Simulation summary

An In atom (bonded to 5 O at 2.09 to 2.21 Å) in amorphous In2O3 (defect-free, quenched sample 7) was studied in r2SCAN with semicore states (remark: such values missed their lab check, which had only other elements; a learned potential made the glass), where its ¹¹⁵In NQCC (C_Q) equals 214 MHz. CH$_{3}$CH$_{2}$OH(ad) → CH$_{3}$CHOH(ad) + H(ad) on Cp/Ru(0001) (Cp precoverage 1.9 × 10¹⁴ cm⁻²) (A = 1.59 nm²) was studied in harmonic transition-state theory on r2SCAN+rVV10//rev-vdW-DF2 (remark: the same calculation in rev-vdW-DF2 missed its lab check on clean surfaces' barriers; any barrier to entering the layer is left out), where its log10(s$_{r}$) at 300 °C, with s$_{r}$ the reactive sticking coefficient without blocking by the layer equals -2.2. Si on Sb's site next to a vacancy of Sb in zinc-blende GaSb (space group F-43m) (charge 0, atom: Si with 4 Ga at 2.39 to 2.45 Å, part of the defect) was studied in r2SCAN ΔSCF (remark: such values missed their lab check; one k-point can split like atoms by about 0.3 eV; the frozen core may make Si's shifts 10 to 20% too large), where its Si 2p core-level binding energy shift relative to substitutional Si on the Sb site in charge state -1 equals 0.29 eV, its Si 2p initial-state CLS vs. Si_Sb (q = -1) equals 0.29 eV and its final-state component of the Si 2p CLS (vs. Si_Sb with q = -1) equals 0.00 eV. The reaction MoCl4* → MoCl3* + Cl* (further dissociation; following MoCl5 → MoCl4* + Cl*; the grafted Mo is bonded to four Ir of the surface) on bare Ir(111) surface (surface supercell of 1.02 nm²) was studied in r2SCAN+rVV10 (remark: not checked against measurements), where its reaction energy equals 0.15 eV. the gas-phase ligand exchange Pt(MeCp)(CH3)3 + SiH(CH3)3 → PtH(MeCp)(CH3)2 + Si(CH3)4 was studied in PBE0-D3(BJ)//ωB97X-D3(BJ) (remark: not checked against measurements), where its reaction enthalpy ΔH$_{r}$ (298 K) equals -61.3 kJ mol⁻¹. Within r2SCAN-D4/SMD//B3LYP-D4, the aqueous cleavage of the Si-Sb bond of SiH2(OH)-SbH2 (a cluster model of antimony-doped silicon) by HF with H3O⁺ (associative alternative to the most favorable pathway found, 1 M etchant as a preformed complex, 3 added explicit waters) (remark: this method missed its lab check) is found to have a maximum Gibbs energy rise from the reactants or any minimum to a later transition state at 25 °C of 81.0 kJ mol⁻¹. Within DFT (PBEsol), manganese diffusion in bulk body-centered cubic molybdenum (remark: the same calculation in r2SCAN missed its lab check) is found to have an activation energy of diffusion, E$_{a}$, with any defect formation energy included of 4.02 eV. Within r2SCAN+rVV10, a C atom (in C9H21O3Ti; bonded to H, O and 2 C; C-O 1.41 Å, C-C 1.52 Å; one of 2 alike) of the adsorbed product of the step O-H* + Ti(OiPr)4 → O-Ti(OiPr)3* + iPrOH on hydroxyl-covered wurtzite-type ZnO(0001) bearing 5.6 bridge-bonded OH groups per square nanometer (surface coverage 0.92 nm⁻²) (remark: the slab has an unscreened polarization field; the product may have lower forms) is found to have an internuclear distance of the carbon-hydrogen bond of 1.10 angstrom and a z coordinate relative to the highest non-hydrogen atom of the slab without adsorbate of 3.5 angstrom. Within PBEsol on rescaled r2SCAN geometries, an interstitial F atom ($\mathrm{F_{i}}$) in tetragonal ruthenia (RuO$_{2}$) (space group P4$_{2}$/mnm, tetragonal) (F at its most stable position, relative to F$_{2}$ gas) (remark: not checked against measurements; run without spin, though r2SCAN would give the crystal moments) is found to have a solution energy without ZPE correction of 1.73 eV and a solution energy E$_{sol}$ with r²SCAN ZPE of 1.77 eV. Within DFT-LDA, zincblende Al$_{0.75}$Sc$_{0.25}$N with 2.08% of the cations replaced by Be and 2.08% of the anions by O (zero pressure, one Al$_{35}$Sc$_{12}$BeN$_{47}$O SQS) (remark: not checked against measurements) is found to have a ΔE vs. wurtzite (B4) of 96.7 meV per formula unit. Within HISS, interstitial O near the SiO$_{2}$/Si$_{0.5}$Ge$_{0.5}$(001) interface, with Si$_{0.5}$Ge$_{0.5}$ strained to match Si (in the Si$_{0.5}$Ge$_{0.5}$, 0.9 Å from interface 2, relaxed at charge 0 with bonds to 1 Ge + 1 Si and at charge -2 with bonds to 2 Si) (remark: one site in one model; shallow levels aren't counted) is found to have a stable charge state q for E$_{F}$ anywhere in the Si$_{0.5}$Ge$_{0.5}$ band gap of 0.00 e. the aqueous cleavage of the Si-Ge bond of Si(OH)3-GeH3 (a cluster model of SiGe) by NH2O⁻ (3 further explicit waters, etchant at 1 mol/L, associative path) was studied in ωB97M-V/SMD//B3LYP-D4 (remark: this method missed its lab check; the change with temperature is unreliable; ωB97M-V's barriers for Ge and SiGe are far above those from measured etch rates), where its maximum Gibbs energy rise from the reactants or any minimum to a later transition state at 80 °C equals 42.7 kJ mol⁻¹ and its base-10 logarithm of the per-bond Eyring rate in s⁻¹ at 80 °C and an etchant concentration of 1 mol L⁻¹ equals 6.5. P substituting for Si complexed with Y substituting for Zr (PSi–YZr) in zircon-type ZrSiO$_{4}$ (charge +1, spin 1/2, about Cs symmetry, nucleus: O with 1 Si at 1.63 Å and 2 Zr at 2.15 to 2.27 Å, 2.72 Å from the atom with the most spin, mean of 2 alike) was studied in hybrid DFT (HSE06), where its ¹⁷O A$_{iso}$ equals -4.55 MHz, its ¹⁷O anisotropic hfi parameter (A∥ − a)/2 equals -6.57 MHz, its ¹⁷O C$_{Q}$ equals -2.51 MHz, its EFG asymmetry (V$_{xx}$ − V$_{yy}$)/V$_{zz}$ equals 0.72, its local spin population from Voronoi analysis equals 0.036 electrons and its s-orbital spin population in the atom's PAW sphere equals 0.001 electrons. Within TASK, Sb substituting for the C atom at a dangling-bond site (three Si back bonds) near the interface between SiO$_{2}$ and the polar faces of 4H-SiC (1.0 Å deep in 4H-SiC, interface 2, C-face (000-1) 4H-SiC/SiO$_{2}$) (remark: one site in one model; one charge is only metastable; its depth differs with its charge; the same calculation in HSE06 missed its lab check) is found to have a +2/+1 trap level above the valence band edge of 4H-SiC of -0.33 eV. Within LC-ωPBE-D3(BJ)/SMD//B3LYP-D4, Si-O bond breaking by aqueous HF/HCl etchant in the Si(OSiH$_{3}$)(CH$_{3}$)$_{2}$-OSiH$_{3}$ cluster model of low-k carbon-doped oxide (with 3 extra water molecules treated explicitly, 1 mol L⁻¹ preassembled etchant, via an associative pathway) (remark: this method missed its lab check) is found to have a maximum Gibbs energy rise from the reactants or any minimum to a later transition state at 25 °C of 80.9 kJ mol⁻¹ and a log10 of the Eyring rate constant per bond (s⁻¹) at 25 °C and 1 M preassociated etchant of -1.4. Within LAK ΔSCF on r2SCAN geometries, a Zn atom (neighbours O at 1.93, 1.96 and 2.03 Å; H at 1.60 Å; nearest metal Zn at 2.91 Å; 1.6 Å from the defect) at an O vacancy holding two H (charge 0; as two H on metals; the missing O was bonded to 4 Zn; nearest metals Zn at 1.6 Å, Zn at 1.8 Å, Zn at 2.3 Å, Zn at 2.6 Å and Zn at 3.4 Å) in amorphous Ga-Zn oxide (Ga:Zn = 1:2) (remark: not checked against measurements; a learned potential made the glass) is found to have a Zn 2p XPS binding energy shift vs. the mean over Zn atoms in the defect-free film of 0.11 eV. the aqueous cleavage of the Si-N bond of Si(OPO(OH)2)(OH)2-NHSiH3 (a cluster model of nitride in phosphoric acid) by H2PO4⁻ (3 further explicit waters, etchant at 1 mol/L, associative path) was studied in B3LYP-D4/C-PCM (remark: this method missed its lab check; ωB97M-V's Si-N barriers are far below those from measured etch rates), where its free energy rise between the two structures that determine the ωB97M-V barrier (25 °C) equals 38.4 kJ mol⁻¹. Within r2SCAN+rVV10, a V_S–N pair near the amorphous HfO$_{2}$/1L WS$_{2}$ heterointerface (1.5 Å from interface 1 in monolayer WS$_{2}$) (remark: one site in one model; the same calculation in HSE06 missed its lab check) is found to have a 0/-1 transition energy above the valence-band top of single-layer WS$_{2}$ of 0.46 eV. beryllium-doped HfO$_{2}$, antipolar orthorhombic phase (Pbca), 3.12% of cation sites doped, 1.56% of oxygen sites vacant as compensation (polar-phase (111) in-plane lattice, ε$_{∥}$ = +2%, this phase in its lowest-energy epitaxial orientation, single quasirandom Hf$_{31}$BeO$_{63}$ supercell) was studied in DFT (PBEsol) (remark: not checked against measurements), where its shortest axis of the pseudocubic unit cell equals 5.059 angstrom, its median of the three pseudocubic lattice parameters equals 5.069 angstrom and its largest pseudocubic lattice parameter equals 5.264 angstrom. Within HISS, W on In's site next to interstitial O in InGaZnO4 (space group P2/m) (with its cations ordered, on the In site with 6 O neighbours at a mean 2.19 Å, net spin 0 μB at charge +3 and 1 μB at charge +2, in a metastable form at charge +2) (remark: one charge is never the lowest (negative U); such values missed their lab check) is found to have a reorganisation energy λ for q = +3, starting at the q = +2 equilibrium geometry of 1.04 eV, a Huang–Rhys factor in charge state +3, starting from the geometry of charge state +2 of 32, an effective phonon energy at charge +3, +3/+2 configuration coordinate of 28 meV, a reorganisation energy λ for q = +2, starting at the q = +3 equilibrium geometry of 1.10 eV, a Huang–Rhys factor in charge state +2, starting from the geometry of charge state +3 of 35 and an effective phonon energy at charge +2, +3/+2 configuration coordinate of 27 meV. Manganese incorporated on the carbon sublattice in trigonal tungsten semicarbide (W2C) (space group P-31m) (the lowest of the inequivalent sites) was studied in RPBE on r2SCAN geometries (remark: not checked against measurements), where its defect formation energy of dissolved Mn, carbon chemical potential from diamond, Mn from its bulk equals 3.53 eV. HF-induced splitting of Sn(OH)F$_{2}$-OSn(OH)$_{3}$ (SnO$_{2}$ model cluster) at its Sn–O bond under aqueous conditions (3 additional explicit water molecules, 1 M etchant, pathway in which the metal first binds the incoming group) was studied in PBE0-D3(BJ)/SMD//B3LYP-D4 (remark: this method missed its lab check; includes the metal's uptake of water; the metal may hold too few waters; forms with a further bridge, which can be much lower, were left out), where its Gibbs energy change ΔG for forming the prereaction complex from the separated reactants at 25 °C equals -101.7 kJ mol⁻¹, its first transition-state free energy referenced to the reactants at infinite separation (tin–fluorine bond formation, 25 °C) equals -58.9 kJ mol⁻¹, its ΔG of the intermediate vs. separated reactants (bond intact, new ligand other than H2O on the metal, 25 °C) equals -140.2 kJ mol⁻¹, its ΔG of TS2 vs. separated reactants (Sn–O cleavage, 25 °C) equals -80.7 kJ mol⁻¹ and its G(product complex) − G(separated reactants) at 25 °C equals -117.8 kJ mol⁻¹. V_Si near the interface of a pseudomorphic Si$_{0.5}$Ge$_{0.5}$ epilayer on Si(001) (7.5 Å into the Si from interface 1, at a site bonded to 4 Si) was studied in DFT (r2SCAN) (remark: one site in one model; one charge is only metastable; the same calculation in HSE06 missed its lab check), where its (+2/+1) charge transition level above the VBM of Si$_{0.5}$Ge$_{0.5}$ equals -0.45 eV and its (+1/0) charge transition level above the VBM of Si$_{0.5}$Ge$_{0.5}$ equals -0.39 eV. Within rev-vdW-DF2 with HSE06 band edges, Ir on Mg's site in rutile MgF2 (space group P42/mnm) (with the pure elements as reservoirs) (remark: not checked against measurements) is found to have a defect formation energy at mid-gap of 9.13 eV and a thermodynamically stable charge state at E$_{F}$ = E$_{VBM}$ + E$_{g}$/2 of 1 e. the reaction 3 MoH2Cp2(g) + 2 Si2Cl6(g) + 12 H2(g) → Mo3Si(s) + 3 SiCl4(g) + 15 C2H4(g) was studied in ωB97M(2) with measured sublimation enthalpies and rev-vdW-DF2's formation energy of the solid (remark: the same calculation in ωB97M-V missed its lab check), where its Δ$_{r}$H(298 K) equals -1.07 eV. An In atom (bonded to 5 O; to 6 O without the defect; 3.64 Å from the defect) at an O vacancy holding one H (charge +1; as H on metal; the missing O was bonded to 2 In and 2 Zn; nearest metals Zn at 1.5 Å, In at 2.2 Å, In at 2.3 Å, Zn at 2.3 Å and Zn at 3.4 Å) in amorphous In-Ga-Zn-O (In:Ga:Zn = 3:1:1) was studied in LAK on r2SCAN geometries (remark: such values missed their lab check, which had only other elements; a learned potential made the glass), where its ¹¹⁵In NQCC (C_Q) equals 221 MHz. a single Co adatom at an A step (with a square microfacet) of Au(111) was studied in transition-state theory on RPBE with r2SCAN+rVV10's prefactor (remark: the same calculation in r2SCAN+rVV10 missed its lab check on barriers; only a scale, as the barrier is under 3 kT), where its adatom jump rate per path on the terrace at 250 °C equals 1.3e+11 s⁻¹ and its adatom jump rate per path on the terrace at 400 °C equals 2.4e+11 s⁻¹. Within ωB97X-D3(BJ), the gas-phase W(CH$_{3}$)$_{3}$Cl$_{3}$ + Al(CH$_{3}$)$_{3}$ ligand-exchange product complex before dissociation into W(CH$_{3}$)$_{4}$Cl$_{2}$ and Al(CH$_{3}$)$_{2}$Cl (spin multiplicity 1) is found to have an Al-Cl internuclear distance for the bond formed in going from reactants to products of 2.27 angstrom and a MBO of the Al–Cl bond that forms in the reaction of 0.66. the fcc Rh Σ9 (221)[1-10] symmetrical tilt grain boundary containing Zn (substitutional solute on the Rh site, 2.31 atoms nm⁻²) was studied in PBEsol + Landauer transport (remark: the same calculation in r2SCAN missed its lab check on pure metals' clean boundaries; may not be converged), where its increase in resistance-area product over the clean boundary equals 0.078 fΩ m², its specific resistance (resistance × area) equals 0.485 fΩ m², its mean probability of electron backscattering at the interface equals 52.1 % and its ballistic Landauer conductance per unit area equals 1.075 ×10¹⁵ S/m². A Ga atom (bonded to 4 O; 2.76 Å from the defect) at an O vacancy holding one H (charge -1; as H on metal; the missing O was bonded to 1 In, 1 Ga and 1 Zn; nearest metals Zn at 2.2 Å, Ga at 2.2 Å, In at 2.5 Å, Ga at 2.8 Å and Zn at 3.1 Å) in amorphous In-Ga-Zn-O (In:Ga:Zn = 1:4:1) was studied in LAK on r2SCAN geometries (remark: such values missed their lab check; a learned potential made the glass; it may ionize in a larger cell; metals trap two of the electrons, and in HSE06 such forms are almost never as stable as charge +1), where its ⁷¹Ga QCC (C_Q) equals 16.9 MHz. One He atom in non-crystalline LaAlO$_{3}$ was studied in r2SCAN+rVV10 (remark: not checked against measurements; a learned potential made the glass; in some cells the top is approximate, as no saddle converged), where its overall permeation barrier along the optimal minimum-energy path (MEP) through the glass, referenced to the isolated gas species (5-cell median) equals 1.20 eV and its ZPE-corrected permeation barrier (highest point on the lowest-barrier path through the glass, relative to the free gas, median of 5 cells) equals 1.26 eV. Re substituting for Ti (ReTi) in rutile (titanium(IV) oxide) (μ$_{tot}$(q = 0) = 3 μB, μ$_{tot}$(q = -1) = 4 μB) was studied in hybrid DFT (HSE06) (remark: the spin is unsure; depends on the cell's size), where its (-/0) level relative to the valence band maximum equals 3.12 eV and its (-/0) level's depth below the conduction band minimum equals 0.30 eV.